DFT results

compound; space group; system; functional; calculated E_g^dir [eV]; experiment
C10H10Fe; P21/c; P = 1 GPa; DD-r2SCANH; 6.957; -
Ag2 O4 Si1 Zn1; Pc; +1.5% (010) biaxial strain; MGGAC; 1.213; -
Si; C2/m; -; WC; 0.435; Si (Fd-3m): smallest direct gap = 3.5 eV (single crystal, approximate)
As2 Ba3 S8; P-3m1; +1.5% (0001) biaxial strain; DFT (r2SCAN); 1.660; -